Nb3Mo4 in I4/mmm, no. 139 / r2SCAN / intensity reflection coefficient at 450 nm: 59 % / intensity reflection coefficient at 550 nm: 58 % / intensity reflection coefficient at 633 nm: 61 % / intensity reflection coefficient at 650 nm: 61 %
CoSc6Se5 in C2/m, no. 12 / r2SCAN / net magnetization: 0.00 μ_B/atom
Y3Mg2Au3 in P63/mcm, no. 193 / r2SCAN / maximum ρλ over the transport axes: 26.6 ×10⁻¹⁶ Ω m²
MnAgAuZn in F-43m, no. 216 / r2SCAN / logarithmic volume derivative of the magnetic moment: 0.29 / B: 116 GPa
KYW in C2/c, no. 15 / HSE06 / calculated electronic band gap: 5.18 eV; vs observed: band gap 4.3 eV (single crystal)
Na3Ca3OsO8 in R-3m / r2SCAN / absolute value of the nuclear quadrupole coupling constant of calcium: 6.00 MHz / highest pure quadrupole resonance frequency of calcium: 1.20 MHz
InTiSbO6 in P-31c, no. 163 / HSE06 / calculated electronic band gap: 4.28 eV
C15H15N5O2 in P-1, no. 2 / r2SCAN+rVV10 / conduction-band effective mass along the [011] axis: 3.8 m₀ / electron mass 16° off the [110] direction: 48 m₀
HfTaCo4 in F-43m / r2SCAN / DOS at E_F: 0.80 per eV per atom
V3CrPt12 in P4/mmm / r2SCAN / vanadium 3d density of states at the Fermi energy per eV per vanadium atom: 1.46 / chromium 3d density of states at the Fermi energy per eV per chromium atom: 0.96 / platinum 5d density of states at the Fermi energy per eV per platinum atom: 0.79
LaCu2P2 in P-3m1, no. 164 / r2SCAN / E_f: -0.80 eV atom⁻¹
CoNiB2 in Amm2, no. 38 / r2SCAN / largest local spin moment inside an integration sphere: 0.65 Bohr magnetons